{"formula": "Nb2ScB4", "sg": "Immm", "xc": "DFT-r2SCAN", "magnitude of the Nb quadrupole coupling constant [MHz]": 41.4, "highest Nb NQR frequency [MHz]": 6.77}
{"formula": "ZnHf", "sg": "Cmcm", "xc": "DFT-r2SCAN", "magnitude of the Zn quadrupole coupling constant [MHz]": 19.9, "highest Zn NQR frequency [MHz]": 5.96}
{"formula": "Ca6CrN5", "sg": "P63/mcm", "xc": "DFT-r2SCAN", "magnitude of the Cr quadrupole coupling constant [MHz]": 27.6, "highest Cr NQR frequency [MHz]": 15.8}
{"formula": "CuPd4Sr2As3", "sg": "P-4m2", "xc": "DFT-r2SCAN", "magnitude of the Cu quadrupole coupling constant [MHz]": 15.3, "highest Cu NQR frequency [MHz]": 7.67}
{"formula": "InNb3B2", "sg": "P6_3/mmc", "xc": "DFT-r2SCAN", "magnitude of the B quadrupole coupling constant [MHz]": 0.220, "highest B NQR frequency [MHz]": 0.110}
{"formula": "CaZrTi2O7", "sg": "C2/c", "xc": "DFT-r2SCAN", "magnitude of the Zr quadrupole coupling constant [MHz]": 19.4, "highest Zr NQR frequency [MHz]": 5.61}
{"formula": "UCa2K2Se6", "sg": "C2/m", "xc": "r2SCAN+rVV10", "magnitude of the Ca quadrupole coupling constant [MHz]": 0.662, "highest Ca NQR frequency [MHz]": 0.141, "Vzz at the U nucleus [×10²¹ V/m²]": 2.41, "electric field gradient asymmetry η at the uranium nucleus": 0.47}
{"formula": "MgCs2GeO4", "sg": "Pc", "xc": "DFT-r2SCAN", "magnitude of the Ge quadrupole coupling constant [MHz]": 1.51, "highest Ge NQR frequency [MHz]": 0.241}
{"formula": "BeBrCl", "sg": "Ima2", "xc": "r2SCAN+rVV10", "magnitude of the Br quadrupole coupling constant [MHz]": 163, "highest Br NQR frequency [MHz]": 82.3, "Vzz at the Cl nucleus [×10²¹ V/m²]": -10.3, "electric field gradient asymmetry η at the chlorine nucleus": 0.11, "magnitude of the Cl quadrupole coupling constant [MHz]": 20.4, "highest Cl NQR frequency [MHz]": 10.2}
{"formula": "Sn2ZrCu2S5", "sg": "C2/m", "xc": "DFT-r2SCAN", "magnitude of the Zr quadrupole coupling constant [MHz]": 24.8, "highest Zr NQR frequency [MHz]": 7.31, "Vzz at the Sn nucleus [×10²¹ V/m²]": 2.90, "electric field gradient asymmetry η at the tin nucleus": 0.27}
{"formula": "AgTaZr2", "sg": "Pmmm", "xc": "DFT-r2SCAN", "magnitude of the Ta quadrupole coupling constant [MHz]": 1925, "highest Ta NQR frequency [MHz]": 388, "Vzz at the Ag nucleus [×10²¹ V/m²]": -7.37, "electric field gradient asymmetry η at the silver nucleus": 0.49}
{"formula": "Rh3LaBP", "sg": "Cmcm", "xc": "DFT-r2SCAN", "magnitude of the B quadrupole coupling constant [MHz]": 0.440, "highest B NQR frequency [MHz]": 0.226, "Vzz at the P nucleus [×10²¹ V/m²]": -5.29, "electric field gradient asymmetry η at the phosphorus nucleus": 0.26}